DFT results

PET-OMat-S (machine-learned potential) predicts that orthorhombic Li₂VSe₂ [Fmm2] has a bulk modulus B of 31 GPa.
PET-MAD-S 1.6 (machine-learned potential) gives hexagonal Ba₂Na₂CS [P-6m2] a bulk modulus B of 34 GPa.
PET-OMat-S (machine-learned potential) gives orthorhombic Pd₂InAs [Pmn2₁] a bulk modulus B of 108 GPa.
PET-OMAD-S (machine-learned potential) gives trigonal Ti₂WCN₂ [P3m1] a bulk modulus B of 274 GPa.
MACE-MPA-0 (machine-learned potential) gives tetragonal SrTi₃O₆ [P4/mmm] a bulk modulus B of 178 GPa.
MACE-MPA-0 (machine-learned potential) predicts that monoclinic CdCu₅O₆ [Cm] has a bulk modulus B of 99 GPa.
SevenNet-0 (machine-learned potential) gives orthorhombic LiAgCu [Imma] a bulk modulus B of 68 GPa.
SevenNet-0 (machine-learned potential) gives monoclinic ordered W₀.₅Mo₀.₅O₃ [P2₁] a bulk modulus B of 51 GPa.
PET-OMat-S (machine-learned potential) predicts that Re2AuGa [P4/mmm] has a bulk modulus B of 227 GPa.
DFT (PBEsol) gives trigonal Ga₂AlSbAs₂ [P3m1] a bulk modulus B of 61 GPa.
DFT (PBE) gives trigonal Zn₃SSeTe [P3m1] a bulk modulus B of 54 GPa.
PET-MAD-S 1.6 (machine-learned potential) gives tetragonal CuAsN₂ [I-42d] a bulk modulus B of 164 GPa.